Simulation summary

Compound & Symmetry & Method & Result \\
\hline
InMg & P6̄m2, no. 187 & PBE & ρ_calc 4.739 g/cm3; average nearest-neighbour interatomic distance 3.128 angstrom; unit-cell parameter a 3.399 angstrom; c 4.873 angstrom; avg. NN distance at the Mg site (12 neighbors) 3.264 angstrom \\
Al₅In₂ & C2/m, no. 12 & PET-OMAD-S (machine-learned potential) & mean atomic volume 19.3 Å³ per atom \\